Simulation summary

Q: What does a mean-field microkinetic model on r2SCAN+rVV10//rev-vdW-DF2 (worse than guessing on published processes) give for molybdenum thermal ALD on the Mo(110) surface by alternating MoOCl$_4$ and O$_2$ pulses (doses: 10 Pa for 2 s then 100 Pa for 10 s, with 5 s purges) (remark: this model missed its lab check; saturation is unsure, as dense layers rebuild the surface; no growth of Mo, with solid MoO2 favoured; that may be false, as this functional puts deposition too far uphill)?
A: The net Mo GPC at 100 °C is 0.00 atoms/nm², the net Mo GPC at 200 °C is 0.00 atoms/nm², the net Mo GPC at 300 °C is 0.00 atoms/nm² and the net Mo GPC at 400 °C is 0.00 atoms/nm².

Q: What does a mean-field microkinetic model on RPBE//rev-vdW-DF2 (worse than guessing on published processes) give for thermal ALD of Mo3Si on Si-terminated Mo3Si(110) from Mo((CH3)3CN)2(N(CH3)2)2, then SiH4 (doses: 10 Pa for 2 s then 100 Pa for 10 s, with 5 s purges) (remark: this model missed its lab check; growth from the precursor alone may be false; the model has no sink for the precursor's carbon, so any that stays limits growth; saturation is unsure, as dense layers rebuild the surface; no growth of Mo3Si; that may be false, as this functional puts deposition too far uphill)?
A: The net Mo GPC at 400 °C is 0.00 atoms/nm² and the net Si GPC at 400 °C is 0.00 atoms/nm².